Compound & System & Method & Remark & Result \\
\hline
clean AlN(10-10) & surface N atom (bonded to 3 Al, and to Sn of the adsorbate; 0.1 Å above the adsorbate-free surface's top heavy atom) beside reacted Sn(NMe2)4 (split into C4H12N2Sn (on Al and N), C2H6N (on Al and N) and C2H6N (on Al)), areal coverage of 0.59 per square nanometer & PBEsol ΔSCF on r2SCAN+rVV10 geometries & its lab check passed, but had no case like this; other products may be lower & core-level N 1s binding energy (from the vacuum level of the adsorbate-free surface, calibrated to one measured line) 401.02 eV; core-level N 1s binding-energy shift (relative to the substrate's own line) -0.33 eV \\
clean (010) face of orthorhombic NiSi (Pnma, shortest axis b) & N atom (in C6H18N3Sn; bonded to 2 C and Sn) of reacted Sn(NMe2)4 (split into C6H18N3Sn (on Ni and Si) and C2H6N (on Si)), areal coverage of 0.44 per square nanometer & r2SCAN ΔSCF on r2SCAN+rVV10 geometries & its lab check passed, but had no case like this; the thin slab distorts; the surface is metastable, as it has a lower form; other products may be lower; a charge-transfer final state, so the main line may lie higher & core-level N 1s binding energy (from the Fermi level, calibrated to one measured line) 398.01 eV \\
hydroxylated monoclinic ZrO2 (-111) facet with 4.5 μ-OH groups per nm² & N atom (in C2H6NZr; bonded to 2 C and Zr) of the adsorbed product of the step O-H* + (O)2Zr(NMe2)2* → (O)3Zr(NMe2)* + HNMe2 (earlier: Zr(NMe2)4 binds at O-H and loses NMe2 as HNMe2, then the grafted group loses NMe2 as HNMe2 to another O-H), areal coverage of 0.75 per square nanometer & r2SCAN ΔSCF on r2SCAN+rVV10 geometries & its lab check passed, but had no case like this; the product may have lower forms & core-level N 1s binding energy (from the vacuum level of the adsorbate-free surface, calibrated to one measured line) 401.96 eV \\
amorphous Ta2O5 with 4.7 OH per nm² & N atom (in C8H20N2OTa; bonded to 2 C and Ta) of the adsorbed product of the step O-Ta(NtBu)(NEt2)2* + H2O → O-Ta(NtBu)(NEt2)(OH)* + HNEt2 (earlier: Ta(NtBu)(NEt2)3 binds at O-H and loses NEt2 as HNEt2), coverage 0.79 per nm² & HSE06 ΔSCF on r2SCAN+rVV10 geometries & its lab check passed, but had no case like this; one small patch, and a learned potential made the glass; the surface is metastable, as it has a lower form; the product may have lower forms & core-level N 1s binding energy (from the vacuum level of the adsorbate-free surface, calibrated to one measured line) 402.99 eV \\
TiO2(001) (anatase, hydroxylated, terminal OH at 4.7 nm⁻²) & N atom (bonded to 2 C, and to Ti of the surface) of intact adsorbed pyridine, areal coverage of 0.78 per square nanometer & PBEsol ΔSCF on r2SCAN+rVV10 geometries & the real surface's full reconstruction is left out & core-level N 1s binding energy (from the vacuum level of the adsorbate-free surface, calibrated to one measured line) 405.04 eV \\
bare Ir(111) & N atom (in C8H20N2Si; bonded to H, C and Si, and to Ir of the surface) of reacted SiH2(NHtBu)2 (split into C8H20N2Si (on Ir) and 2 × H (on Ir)), coverage 0.63 per nm² & RPBE ΔSCF on r2SCAN+rVV10 geometries & its lab check passed, but had no case like this; other products may be lower & core-level N 1s binding energy (from the Fermi level, calibrated to one measured line) 398.43 eV \\
OH/H-terminated Si(100)-(2×1) (one of each per dimer, all OH on the same side of the dimer row) & N atom (in C12H31MoN4; bonded to C and Mo; one of 2 alike) of reacted Mo(NtBu)2(NMe2)2 (turned into C12H31MoN4 (with H from the slab, on O)), areal coverage of 0.42 per square nanometer & r2SCAN ΔSCF on r2SCAN+rVV10 geometries & its lab check passed, but had no case like this; the surface is metastable, as it has a lower form; other products may be lower; less sure, as electrons probably drifted into a level that the hole pulls down & core-level N 1s binding energy (from the vacuum level of the adsorbate-free surface, calibrated to one measured line) 401.65 eV \\
α-cristobalite SiO2(101) slab with single (Q3) silanols at a coverage of 4.9 nm⁻² & N atom (in C8H21HfN2S; bonded to 2 C and Hf; one of 2 alike) of the adsorbed product of the step O-Hf(NEt2)3* + H2S → O-Hf(NEt2)2(SH)* + HNEt2 (earlier: Hf(NEt2)4 binds at O-H and loses NEt2 as HNEt2), areal coverage of 0.61 per square nanometer & HSE06 ΔSCF on r2SCAN+rVV10 geometries & its lab check passed, but had no case like this; the product may have lower forms & core-level N 1s binding energy (from the vacuum level of the adsorbate-free surface, calibrated to one measured line) 402.64 eV \\
bare β-Si3N4(0001) & surface N atom (bonded to 2 Si, and to Si of the adsorbate; 0.2 Å below the adsorbate-free surface's top heavy atom) beside reacted SiHCl3 (split into Cl2HSi (on N and Si) and Cl (on Si)), coverage 0.67 per nm² & HSE06 ΔSCF on r2SCAN+rVV10 geometries & its lab check passed, but had no case like this; the surface is metastable, as it has a lower form; other products may be lower & core-level N 1s binding energy (from the vacuum level of the adsorbate-free surface, calibrated to one measured line) 403.70 eV; core-level N 1s binding-energy shift (relative to the substrate's own line) 1.04 eV \\
fully NH-covered TiN(111), with NH on the N sites that continue the bulk lattice & surface N atom (bonded to H and 3 Ti, and to Zr of the adsorbate; 0.1 Å above the adsorbate-free surface's top heavy atom; one of 2 alike) beside the adsorbed product of the step N-H* + Zr(NMe2)4 → N-Zr(NMe2)3* + HNMe2, areal coverage of 1.08 per square nanometer & RPBE ΔSCF on r2SCAN+rVV10 geometries & its lab check passed, but had no case like this; an idealized termination; the product may have lower forms & core-level N 1s binding energy (from the Fermi level, calibrated to one measured line) 396.85 eV; core-level N 1s binding-energy shift (relative to the substrate's own line) -0.37 eV \\
adsorbate-free Cu (111) facet & N atom (bonded to 2 C and Hf, and to Cu of the surface; one of 2 alike) of intact adsorbed Hf(NEtMe)4, areal coverage of 0.67 per square nanometer & r2SCAN ΔSCF on r2SCAN+rVV10 geometries & its lab check passed, but had no case like this & core-level N 1s binding energy (from the Fermi level, calibrated to one measured line) 398.12 eV \\
adsorbate-free Ti (0001) facet & N atom (in C6H12NSi2; bonded to 2 Si, and to 3 Ti of the surface) of reacted SiMe3(NHSiMe3) (split into C6H12NSi2 (on Ti) and 7 × H (on Ti)), areal coverage of 0.84 per square nanometer & RPBE ΔSCF on r2SCAN+rVV10 geometries & its lab check passed, but had no case like this; other products may be lower & core-level N 1s binding energy (from the Fermi level, calibrated to one measured line) 397.32 eV \\
GaN (10-10) face with all top gallium sites singly occupied by NH2 and all top nitrogen sites singly occupied by hydrogen & surface N atom (bonded to H and Ga, and to Hf of the adsorbate; level with the adsorbate-free surface's top heavy atom) beside the adsorbed product of the step N-H* + Hf(NMe2)4 → N-Hf(NMe2)3* + HNMe2, areal coverage of 1.01 per square nanometer & HSE06 ΔSCF on r2SCAN+rVV10 geometries & its lab check passed, but had no case like this; the product may have lower forms & core-level N 1s binding energy (from the vacuum level of the adsorbate-free surface, calibrated to one measured line) 400.44 eV; core-level N 1s binding-energy shift (relative to the substrate's own line) -0.75 eV \\
bare monoclinic HfO2(-111) & N atom (in C4H12HfN2; bonded to 2 C and Hf, and to Hf of the surface) of the adsorbed product of the step Hf(NMe2)3* → Hf(NMe2)2* + NMe2* (earlier: Hf(NMe2)4 dissociates at its bond to NMe2), coverage 0.76 per nm² & PBEsol ΔSCF on r2SCAN+rVV10 geometries & its lab check passed, but had no case like this; the product may have lower forms & core-level N 1s binding energy (from the vacuum level of the adsorbate-free surface, calibrated to one measured line) 403.41 eV \\
hydroxylated (0001) surface of wurtzite ZnO with 5.6 bridging OH groups per nm² & N atom (in C8H24N4Ta; bonded to 2 C and Ta; N-C 1.45 Å, N-Ta 2.03 Å) of the adsorbed product of the step O-H* + Ta(NMe2)5 → O-Ta(NMe2)4* + HNMe2, areal coverage of 0.92 per square nanometer & PBEsol ΔSCF on r2SCAN+rVV10 geometries & its lab check passed, but had no case like this; the slab has an unscreened polarization field; the slab's own field lowers the top's lines by roughly 0.2 eV against the substrate's; the product may have lower forms & core-level N 1s binding energy (from the vacuum level of the adsorbate-free surface, calibrated to one measured line) 400.96 eV \\
Ru(0001), with a quarter layer of O in hcp hollows (2×2) & N atom (bonded to 2 C and Hf; one of 2 alike) of intact adsorbed Hf(NEtMe)4, coverage 0.57 per nm² & PBEsol ΔSCF on r2SCAN+rVV10 geometries & its lab check passed, but had no case like this & core-level N 1s binding energy (from the Fermi level, calibrated to one measured line) 398.00 eV \\
adsorbate-free Mo (110) facet & N atom (in C2H6N; bonded to 2 C, and to 2 Mo of the surface; one of 2 alike) of the adsorbed product of the step Ti(NMe2)3* → Ti(NMe2)2* + NMe2* (earlier: Ti(NMe2)4 dissociates at its bond to NMe2), areal coverage of 0.89 per square nanometer & RPBE ΔSCF on r2SCAN+rVV10 geometries & its lab check passed, but had no case like this; the product may have lower forms & core-level N 1s binding energy (from the Fermi level, calibrated to one measured line) 398.48 eV \\
bare W(110) & N atom (in NH2; bonded to 2 H, and to 2 W of the surface) of the adsorbed product of the step NH3 → NH2* + H* (NH3 dissociates at a bond to H), coverage 0.88 per nm² & PBEsol ΔSCF on r2SCAN+rVV10 geometries & its lab check passed, but had no case like this; the product may have lower forms & core-level N 1s binding energy (from the Fermi level, calibrated to one measured line) 398.34 eV \\